Calculated properties

HSE06 run on BiSeO3Cl (space group P2_12_12_1), Sb_Se, 1-in-4 replacement finished: lattice constant a = 6.581 Å, lattice constant b = 8.059 Å, lattice constant c = 8.803 Å, mean distance from the doped site to its 3 nearest neighbours = 1.914 Å, change in volume per atom = -0.325 %
r2SCAN run on ordered SnS1.5Se0.5 (space group C2), Sb_S (site 2 of 2), 1-in-18 replacement finished: lattice constant a = 11.89 Å, lattice constant b = 5.862 Å, lattice constant c = 5.985 Å, mean distance from the doped site to its 2 nearest neighbours = 2.813 Å, change in volume per atom = 0.654 %
HSE06 run on wurtzite-derived beryllium silicon nitride, As_Si, 1-in-8 replacement finished: lattice constant a = 5.013 Å, lattice constant b = 5.735 Å, lattice constant c = 4.701 Å, mean distance from the doped site to its 4 nearest neighbours = 1.899 Å, change in volume per atom = 1.995 %
r2SCAN run on FeN2 (space group Pnnm) finished: lattice constant a = 3.814 Å, lattice constant b = 4.601 Å, lattice constant c = 2.570 Å, density = 6.175 g/cm³, mean distance to the nearest neighbour = 1.522 Å, shortest distance between two atoms = 1.317 Å
r2SCAN run on La3AgO6 (space group P2/m), Se_O (next to 4 La), 8.33% Se doping finished: lattice constant a = 4.117 Å, lattice constant b = 5.890 Å, lattice constant c = 7.138 Å, mean distance from the doped site to its 4 nearest neighbours = 2.771 Å, change in volume per atom = 8.195 %
r2SCAN run on Ruddlesden-Popper strontium orthotitanate, Ca_Sr, 1-in-10 replacement finished: lattice constant a = 3.887 Å, lattice constant c = 12.55 Å, mean distance from the doped site to its 9 nearest neighbours = 2.647 Å, change in volume per atom = -0.855 %
r2SCAN run on NbPdZn2 (space group P4/mmm) finished: lattice constant a = 2.934 Å, lattice constant c = 6.928 Å, density = 9.194 g/cm³, mean distance to the nearest neighbour = 2.658 Å, shortest distance between two atoms = 2.610 Å
r2SCAN run on Au2Sb (space group P6_3/mmc), Ga_Sb, 1-in-8 replacement finished: lattice constant a = 4.111 Å, lattice constant c = 8.821 Å, mean distance from the doped site to its 6 nearest neighbours = 2.711 Å, change in volume per atom = -1.908 %
r2SCAN run on LaNiCu2 (space group P6_3/mmc), Y_La, 25% Y doping finished: lattice constant a = 4.130 Å, lattice constant c = 9.513 Å, mean distance from the doped site to its 14 nearest neighbours = 3.045 Å, change in volume per atom = -2.448 %
r2SCAN run on ordered Hf0.5Ti0.5Ag (space group P4mm) finished: lattice constant a = 3.348 Å, lattice constant c = 6.456 Å
r2SCAN run on SrPdF5 (space group C2/c) (remark: doubtful: a missing or small moment may come from starting with too little spin, or none) finished: lattice constant a = 9.558 Å, lattice constant b = 6.539 Å, lattice constant c = 8.416 Å
r2SCAN run on Hf2CoNi (space group P4/mmm) finished: lattice constant a = 4.458 Å, lattice constant c = 3.128 Å